Computed values

gas-phase dissociative ionization e⁻ + Si(OH)(OtBu)2 → Si(OH)(OtBu) + OtBu⁺ (rearranged) + 2 e⁻ by r2SCAN-D4//ωB97X-D3(BJ) (remark: not checked against measurements) -> 0 K thermochemical limit for the reaction 8.97 eV
dissociative electron attachment to gas-phase TaOCl yielding TaCl⁻ + O by B2GP-PLYP-D3(BJ)//ωB97X-D3(BJ) (remark: not checked against measurements; a ground state's spin is unsure; lacks the spin-orbit correction) -> 0 K thermochemical limit for the reaction 7.22 eV
the gas-phase ion-pair formation e⁻ + InCl2(NH3) → InCl2⁻ + NH3⁺ + e⁻ by PBE0-D3(BJ)//ωB97X-D3(BJ) (remark: not checked against measurements) -> 0 K thermochemical limit for the reaction 7.68 eV
gas-phase electron-impact dissociative ionization e + SiFBr3 → SiFBr2⁺ + Br + 2e by PBE0-D3(BJ)//ωB97X-D3(BJ) (remark: not checked against measurements) -> 0 K thermochemical limit for the reaction 11.85 eV
gas-phase dissociative ionization e⁻ + GaMe(iPr) → Ga(iPr) + CH3⁺ + 2 e⁻ by r2SCAN-D4//ωB97X-D3(BJ) (remark: not checked against measurements) -> 0 K thermochemical limit for the reaction 11.65 eV
gas-phase dissociative electron attachment e⁻ + Al(tBu)3 → Al(tBu)2 + tBu⁻ by PBE0-D3(BJ)//ωB97X-D3(BJ) (remark: not checked against measurements) -> 0 K thermochemical limit for the reaction 2.84 eV
gas-phase dissociative ionization e⁻ + SiMeCl2 → SiCl2 + CH3⁺ + 2 e⁻ by ωB97M-V//ωB97X-D3(BJ) (remark: not checked against measurements) -> 0 K thermochemical limit for the reaction 11.64 eV
the gas-phase dissociative ionization e⁻ + ZnH(NEtMe) → ZnH + NEtMe⁺ (rearranged) + 2 e⁻ by PBE0-D3(BJ)//ωB97X-D3(BJ) (remark: not checked against measurements) -> 0 K thermochemical limit for the reaction 8.11 eV
formation of the WH2F⁺/F⁻ ion pair in electron collisions with free WH2F2 molecules by PBE0-D3(BJ)//ωB97X-D3(BJ) (remark: not checked against measurements; a ground state's spin is unsure) -> 0 K thermochemical limit for the reaction 11.00 eV
gas-phase electron-impact dissociative ionization CBrI + e⁻ → I⁺ + CBr + 2e⁻ by CCSD(T)//ωB97X-D3(BJ) -> 0 K thermochemical limit for the reaction 12.24 eV
gas-phase ion-pair formation e⁻ + SnMe2I → SnMe2⁺ + I⁻ + e⁻ by CCSD(T)//ωB97X-D3(BJ) (remark: not checked against measurements) -> 0 K thermochemical limit for the reaction 6.57 eV
gas-phase dissociative electron attachment e⁻ + AsCl2(NEt2) → AsCl2⁻ + NEt2 by r2SCAN-D4//ωB97X-D3(BJ) (remark: not checked against measurements; a ground state's spin is unsure) -> 0 K thermochemical limit for the reaction 0.69 eV
gas-phase electron-impact dissociative ionization e + RhOBr2 → RhOBr⁺ + Br + 2e by PBE0-D3(BJ)//ωB97X-D3(BJ) (remark: not checked against measurements; a ground state's spin is unsure) -> 0 K thermochemical limit for the reaction 12.10 eV
gas-phase ion-pair formation e⁻ + AlH3(SMe2) → AlH2(SMe2)⁺ + H⁻ + e⁻ by ωB97M-V//ωB97X-D3(BJ) (remark: not checked against measurements) -> 0 K thermochemical limit for the reaction 8.35 eV
gas-phase dissociative electron attachment e⁻ + P(NMe2) → P⁻ + NMe2 by CCSD(T)//ωB97X-D3(BJ) (remark: not checked against measurements; spin-contaminated) -> 0 K thermochemical limit for the reaction 2.09 eV
gas-phase electron-impact dissociative ionization e + RuHCl3 → RuHCl2⁺ + Cl + 2e by r2SCAN-D4//ωB97X-D3(BJ) (remark: not checked against measurements; a ground state's spin is unsure) -> 0 K thermochemical limit for the reaction 12.10 eV
gas-phase ion-pair formation e⁻ + SiCl2(NCMe) → SiCl(NCMe)⁺ + Cl⁻ + e⁻, NCMe: acetonitrile by PBE0-D3(BJ)//ωB97X-D3(BJ) (remark: not checked against measurements) -> 0 K thermochemical limit for the reaction 6.67 eV
dissociative electron ionisation of isolated GeCl2(OH)2 (products: GeCl2(OH), OH⁺, 2 e⁻) by B2GP-PLYP-D3(BJ)//ωB97X-D3(BJ) (remark: not checked against measurements) -> 0 K thermochemical limit for the reaction 17.18 eV
the gas-phase dissociative ionization e⁻ + ZnEt(NHtBu) → ZnEt⁺ + NHtBu + 2 e⁻ by PBE0-D3(BJ)//ωB97X-D3(BJ) (remark: not checked against measurements) -> 0 K thermochemical limit for the reaction 10.14 eV
the gas-phase dissociative electron attachment e⁻ + FeF → Fe⁻ + F by PBE0-D3(BJ)//ωB97X-D3(BJ) (remark: not checked against measurements; a ground state's spin is unsure) -> 0 K thermochemical limit for the reaction 4.53 eV
gas-phase dissociative electron attachment e⁻ + PH2(NEtMe) → PH2 + NEtMe⁻ by r2SCAN-D4//ωB97X-D3(BJ) (remark: not checked against measurements) -> 0 K thermochemical limit for the reaction 1.94 eV
Sr⁺ + OH + 2e⁻ product channel in the electron ionization of gas-phase Sr(OH) by CCSD(T)//ωB97X-D3(BJ) (remark: not checked against measurements) -> 0 K thermochemical limit for the reaction 9.71 eV
dissociative ionization of gaseous Ru(CO)2(N2) to Ru(CO)2⁺ + N2 + 2e⁻ by electron impact by PBE0-D3(BJ)//ωB97X-D3(BJ) (remark: not checked against measurements) -> 0 K thermochemical limit for the reaction 8.36 eV
gas-phase dissociative ionization e⁻ + Hf(OMe)4(OH2) → Hf(OMe)3(OH2)⁺ + OCH3 + 2 e⁻ by PBE0-D3(BJ)//ωB97X-D3(BJ) (remark: not checked against measurements) -> 0 K thermochemical limit for the reaction 9.36 eV
gas-phase dissociative ionization e⁻ + GeMe3(OMe) → GeMe3 + OCH3⁺ (rearranged) + 2 e⁻ by r2SCAN-D4//ωB97X-D3(BJ) (remark: not checked against measurements) -> 0 K thermochemical limit for the reaction 11.19 eV
formation of the SnH2F⁺/H⁻ ion pair in electron collisions with free SnH3F molecules by B2GP-PLYP-D3(BJ)//ωB97X-D3(BJ) (remark: not checked against measurements) -> 0 K thermochemical limit for the reaction 10.64 eV
the gas-phase dissociative ionization e⁻ + MoO2MeCl → MoO2Me⁺ + Cl + 2 e⁻ by CCSD(T)//ωB97X-D3(BJ) (remark: not checked against measurements; some of this molecule's thresholds have a large triples correction) -> 0 K thermochemical limit for the reaction 13.02 eV
the gas-phase dissociative electron attachment e⁻ + Ge(SiH3)4 → Ge(SiH3)3 + SiH3⁻ by ωB97M-V//ωB97X-D3(BJ) (remark: not checked against measurements) -> 0 K thermochemical limit for the reaction 1.54 eV
the gas-phase dissociative electron attachment e⁻ + C2F5 → CF3CF⁻ + F, parent molecule: pentafluoroethyl radical by B2GP-PLYP-D3(BJ)//ωB97X-D3(BJ) (remark: not checked against measurements) -> 0 K thermochemical limit for the reaction 2.94 eV
gas-phase dissociative ionization e⁻ + MoO2Cl(OEt) → MoO2Cl + OEt⁺ (rearranged) + 2 e⁻ by ωB97M-V//ωB97X-D3(BJ) (remark: not checked against measurements) -> 0 K thermochemical limit for the reaction 10.34 eV
formation of the TaO⁺/O⁻ ion pair in electron collisions with free TaO2 molecules by ωB97M-V//ωB97X-D3(BJ) (remark: not checked against measurements) -> 0 K thermochemical limit for the reaction 13.11 eV
Ge(NH2)(g) + e⁻ → Ge(g) + NH2⁻(g) by ωB97M-V//ωB97X-D3(BJ) (remark: not checked against measurements; an atom's spin-orbit lowering may be too small) -> 0 K thermochemical limit for the reaction 2.96 eV